Calculated properties

- gas-phase ion-pair formation e⁻ + IrMeF → IrF⁻ + CH3⁺ + e⁻: PBE0-D3(BJ)//ωB97X-D3(BJ) (remark: not checked against measurements; a ground state's spin is unsure) reaction threshold energy from thermochemistry at 0 K 11.12 eV
- gas-phase electron-impact dissociative ionization CrO(OH) + e⁻ → OH⁺ + CrO + 2e⁻: r²SCAN-D4//ωB97X-D3(BJ) (remark: not checked against measurements) reaction threshold energy from thermochemistry at 0 K 17.55 eV